Calculated properties

1. L12 Pt3Fe (Pm-3m): optB86b-vdW (remark: not the ground state) electronic density of states near the Fermi level (within about 0.2 eV) 1.188 states/eV per atom, avg. Fermi velocity v_F 3.063 10⁵ m/s, spin polarization near the Fermi level -38.15 %, VRH shear modulus G 83.01 GPa, VRH Young's modulus 223.3 GPa, C11 318.9 GPa
2. Ti2Ga (P63/mmc), +1% uniaxial strain along [11-20]: LDA electronic density of states near the Fermi level (within about 0.2 eV) 1.223 states/eV per atom
3. NiCu (I41/amd, #141): r2SCAN (remark: doubtful) electronic density of states near the Fermi level (within about 0.2 eV) 1.101 states/eV per atom
4. TaWC2 (Pmm2, #25): PBE electronic density of states near the Fermi level (within about 0.2 eV) 0.625 states/eV per atom, avg. Fermi velocity v_F 3.620 10⁵ m/s
5. In3Pb (Cmmm, #65): optB86b-vdW electronic density of states near the Fermi level (within about 0.2 eV) 0.442 states/eV per atom, avg. Fermi velocity v_F 10.56 10⁵ m/s
6. Ag2HgGe (F-43m), on the lattice of Ag2HgSn: revTPSS electronic density of states near the Fermi level (within about 0.2 eV) 0.433 states/eV per atom, avg. Fermi velocity v_F 8.544 10⁵ m/s
7. CoRuGeSi (Pmn21, #31): TPSS electronic density of states near the Fermi level (within about 0.2 eV) 0.509 states/eV per atom, spin polarization near the Fermi level -16.36 %, largest local spin magnetic moment μ_spin 0.527 μB
8. Sr2FeNbO6 (P4/mmm, #123), using the Ba2FeNbO6 cell parameters: PBEsol electronic density of states near the Fermi level (within about 0.2 eV) 0.245 states/eV per atom, spin polarization near the Fermi level -45.61 %, largest local spin magnetic moment μ_spin 3.360 μB
9. Sc2CuS4 (I4/mmm): PBEsol (remark: doubtful) electronic density of states near the Fermi level (within about 0.2 eV) 0.235 states/eV per atom
10. Hf2Nb3CN4 (Cm, #8): PBEsol electronic density of states near the Fermi level (within about 0.2 eV) 0.362 states/eV per atom
11. SbTiO3 (Pm-3m, #221), at p = 4 GPa: LDA electronic density of states near the Fermi level (within about 0.2 eV) 0.421 states/eV per atom
12. ZrSe2 (P63/mmc, #194): rVV10 (remark: doubtful) electronic density of states near the Fermi level (within about 0.2 eV) 0.229 states/eV per atom
13. WReO6 (P4/mmm, #123): r2SCAN electronic density of states near the Fermi level (within about 0.2 eV) 0.169 states/eV per atom
14. Ru2PtNi (P2/m, #10), at p = 6 GPa: optB88-vdW electronic density of states near the Fermi level (within about 0.2 eV) 1.527 states/eV per atom, avg. Fermi velocity v_F 3.083 10⁵ m/s
15. rock-salt InAs (Fm-3m, #225), (111)-plane biaxial strain: +1.6%: r2SCAN electronic density of states near the Fermi level (within about 0.2 eV) 0.537 states/eV per atom, avg. Fermi velocity v_F 7.909 10⁵ m/s, total energy per atom referenced to zero strain 3.968 meV/atom, average in-plane stress (tensile positive) 1.607 GPa
16. Ir2NiCuAl4 (Cmmm, #65), uniaxially strained by +2.4% along [010]: LDA electronic density of states near the Fermi level (within about 0.2 eV) 0.312 states/eV per atom, total energy per atom referenced to zero strain 3.107 meV/atom, uniaxial normal stress (compression negative) 2.709 GPa